| crystal | symmetry | case | theory | remark | result | measured |
|---|---|---|---|---|---|---|
| SrTiSb (strontium titanium antimonide) | I4/mmm | - | r²SCAN | doubtful: a missing or small moment may come from starting with too little spin, or none | density of states within about 0.2 eV of the Fermi energy 0.944 states/eV per atom | - |
| RuAl7 | Fmmm | - | GGA-PBEsol | without LO-TO splitting | highest-frequency Γ mode without LO–TO splitting 378 cm-1 | - |
| Na<sub>2</sub>YBiTe<sub>3</sub>Se | Pm | biaxially strained by +1% in the (010) plane | r²SCAN | - | total (electronic + ionic) dielectric constant 23 | - |
| YSc2In2N5 | Cm | +4.5% biaxial strain in the (001) plane | r²SCAN+D3(BJ) | - | theoretical band gap 1.7 eV | - |
| HfFe<sub>5</sub> intermetallic | F-43m | - | PET-OMat-S (machine-learned potential) | without LO-TO splitting | highest-frequency Γ mode without LO–TO splitting 388 cm-1 | - |
| In<sub>4</sub>NSb<sub>2</sub>As | Pmm2 | - | HSE | - | enthalpy of formation 0.0 eV per atom | - |
| ScCu4Cd | F-43m | +2.4% biaxial strain in the (110) plane, other dimensions held | r²SCAN+SOC | - | density of states within about 0.2 eV of the Fermi energy 0.475 states/eV per atom; E<sub>strained</sub> − E<sub>unstrained</sub> 14.11 meV per atom; avg. in-plane stress (+ = tension) 6.199 GPa | - |
| Ba<sub>2</sub>HfZrO<sub>6</sub> (barium hafnium zirconium oxide) | Fm-3m | at 10 gigapascals | MS1 | - | volume 14 Å^3/atom | - |
| MgLu<sub>2</sub>IrO<sub>6</sub> (magnesium lutetium iridium oxide) | R-3 | - | HSE | - | net magnetization 0.1 Bohr magnetons per atom | - |
| Hf<sub>4</sub>AuC<sub>2</sub>P | P-6m2 | - | r²SCAN | - | theoretical band gap 0.0 eV | - |
| TaPdAl intermetallic | I4mm | - | SOGGA | - | density of states within about 0.2 eV of the Fermi energy 0.336 states/eV per atom; mean magnitude of the group velocity on the Fermi surface 4.779 10⁵ m/s; free-carrier plasma energy averaged over all directions 4.018 eV; Drude ħω_p (ab-plane component) 4.190 eV; Drude plasma frequency for light polarized along c 3.650 eV; orientationally averaged ρλ figure of merit 16.82 10⁻¹⁶ Ω m² | - |
| CoNiIn<sub>2</sub> intermetallic | P4/mmm | - | HSE | doubtful: the cell isn't fully relaxed | theoretical band gap 0.0 eV | - |
| AgCu<sub>2</sub>Ti intermetallic | I-4m2 | - | RPA@r²SCAN | - | enthalpy of formation 0.1 eV per atom | - |
| sanmartinite (zinc tungsten oxide) | - | uniaxial ε_[010] = +2%, ε<sub>⊥</sub> = 0 | DD-RSH-CAM | - | theoretical band gap 5.7 eV | - |
| famatinite Cu3SbS4 | I-42m | -2% uniaxial strain along [100] | rev-vdW-DF2 | - | theoretical band gap 0.0 eV | unstrained Cu3SbS4 (famatinite, I-42m): band gap = 0.74 eV (298 K) |
| Mg3MoAs4 | Pmn21 | - | HSE | - | theoretical E<sub>g</sub>^dir 1.211 eV | - |
| Zr<sub>2</sub>TiPt<sub>3</sub>GeSi<sub>2</sub> | Imm2 | - | PET-OMat-S (machine-learned potential) | - | B<sub>0</sub> 153 GPa | - |
| sodium auride | Cmcm | - | HSE | - | theoretical band gap 0.0 eV | - |
| SrLaNb<sub>2</sub>O<sub>6</sub> (strontium lanthanum niobium oxide) | I-42m | - | PBEsol+DMFT | - | theoretical band gap 0.0 eV | - |
| SrMg<sub>2</sub>N<sub>2</sub> (strontium magnesium nitride) | P-3m1 | -0.75% strain applied along the [1-100] axis | OFR2 | - | theoretical band gap 2.0 eV | - |
| Au<sub>3</sub>AgCu<sub>2</sub> intermetallic | P4/mmm | in the Pd<sub>3</sub>AgCu<sub>2</sub> lattice | r²SCAN | - | density of states within about 0.2 eV of the Fermi energy 0.249 states/eV per atom; free-carrier plasma energy averaged over all directions 8.972 eV; Drude ħω_p (ab-plane component) 9.372 eV; orientationally averaged ρλ figure of merit 7.983 10⁻¹⁶ Ω m²; basal-plane resistivity scaling figure of merit (ρ<sub>0λ</sub>) 7.252 10⁻¹⁶ Ω m²; ρλ along the c-axis 10.00 10⁻¹⁶ Ω m² | - |
| CrB-type scandium monosilicide | - | -3% strain applied along the [010] axis | WC | - | density of states within about 0.2 eV of the Fermi energy 0.533 states/eV per atom; mean magnitude of the group velocity on the Fermi surface 4.209 10⁵ m/s | - |
| SrAg<sub>5</sub> intermetallic | F-43m | in the CaAg<sub>5</sub> lattice | r²SCAN | - | density of states within about 0.2 eV of the Fermi energy 0.468 states/eV per atom | - |
| In<sub>4</sub>NAs<sub>2</sub>P | P3m1 | - | GGA-PBEsol | - | stiffness matrix element C44 23.05 GPa; polycrystalline Poisson's ratio ν (Hill average) 0.328; Vickers hardness (empirical model) 3.910 GPa; longitudinal sound velocity v<sub>l</sub> (polycrystalline) 4.231 km s⁻¹; transverse elastic wave velocity in the polycrystal 2.142 km s⁻¹; Debye temperature Θ<sub>D</sub> from the average sound velocity 247.7 K | - |
| ScAlCO | P6<sub>3</sub>mc | - | r²SCAN | without LO-TO splitting | highest-frequency Γ mode without LO–TO splitting 829 cm-1 | - |
| Ta3Zn | Pm-3n | - | GGA-PBEsol | doubtful | intrinsic resistivity at 300 K 134 μΩ-cm | - |
| Sc5GaN6 | P2/m | - | HSE | - | electron effective mass 0.29 m₀ | - |
| AgHg2InSe3S | Cm | - | GGA-PBEsol | - | modulus of rigidity (Hill average) 14.69 GPa; isotropic Young's modulus in the Voigt–Reuss–Hill (VRH) scheme 40.39 GPa; polycrystalline Poisson's ratio ν (Hill average) 0.374; longitudinal sound velocity v<sub>l</sub> (polycrystalline) 3.272 km s⁻¹; transverse elastic wave velocity in the polycrystal 1.466 km s⁻¹; Debye temperature Θ<sub>D</sub> from the average sound velocity 163.9 K | - |
| Cd<sub>3</sub>S<sub>2</sub>Se | P6<sub>3</sub>mc | - | r²SCAN | doubtful | lattice thermal conductivity perpendicular to the c axis at 300 K 8.876 W/mK | - |
| ZrTi<sub>3</sub> intermetallic | Cmcm | - | r²SCAN | - | enthalpy of formation 0.1 eV per atom | - |
| rhombohedral manganese silver fluoride (MnAgF₆) | R3̄ | - | GGA-PBEsol | - | mean nearest-neighbour distance 1.852 Å; lattice constant c 13.96 Å; average Mn-site bond length (6 nearest neighbors) 1.798 Å | - |
| NiAs-type TiSe | P63/mmc | +2% biaxial strain in the (11-20) plane, other dimensions held | HISS | without LO-TO splitting | highest-frequency Γ mode without LO–TO splitting 273 cm-1 | - |